Computed values

With r²SCAN, we obtain for a Zn atom (bonded to 5 O; 3.98 Å from the defect) at an O vacancy with one H 2.2 Å away (charge -1; as H on metal; the missing O was bonded to 1 In and 3 Zn; the metals nearest to the vacant site are Zn at 1.6 Å, In at 1.9 Å, Zn at 2.1 Å, Zn at 2.2 Å and Zn at 3.2 Å) in amorphous In-Zn-O with In:Zn = 1:3 (remark: such values missed their lab check; a learned potential made the glass; the structure isn't a minimum in HSE06; it may ionize in a larger cell; metals trap two of the electrons, and in HSE06 such forms are almost never as stable as charge +1) a quadrupole coupling C_Q of ⁶⁷Zn of 17.3 MHz and a field-gradient asymmetry η of 0.39.